DFT results

crystal & functional & remark & Seebeck coefficient S at 300 K [μV/K] \\
\hline
glassy Zr0.54Nb0.46 & r²SCAN & a learned potential made the glass; some cells are partly ordered; not converged & 4.4 \\
glassy Cu0.59Zr0.41 & r²SCAN & a learned potential made the glass; not converged & 1.9 \\
glassy Cu0.74Ti0.26 & r²SCAN & a learned potential made the glass; some cells are partly ordered; not converged & 4.4 \\
glassy W0.65Si0.29Al0.06 & r²SCAN & a learned potential made the glass; some cells are partly ordered; not converged & -4.6 \\
glassy Zr0.65Ni0.35 & r²SCAN & a learned potential made the glass; not converged & 1.0 \\
glassy Ni0.65Ta0.3B0.05 & r²SCAN & a learned potential made the glass; some cells are partly ordered; not converged & 3.1 \\
glassy W0.63B0.37 & r²SCAN & a learned potential made the glass; not converged & -2.8 \\
N0.4Si0.36W0.24 glass & r²SCAN & a learned potential made the glass; the alloy has partly unmixed; not converged & 20.6 \\
Zr0.58N0.34Pd0.08 glass & r²SCAN & a learned potential made the glass; some cells are partly ordered; not converged & -2.0 \\
glassy copper-zirconium (75 at.% Cu and 25 at.% Zr) & r²SCAN & a learned potential made the glass; some cells are partly ordered; not converged & 2.1 \\
glassy Mo0.77Si0.23 & r²SCAN & a learned potential made the glass; not converged & 0.3 \\
glassy Ta0.38Ti0.37Ni0.25 & r²SCAN & a learned potential made the glass; not converged & 3.7 \\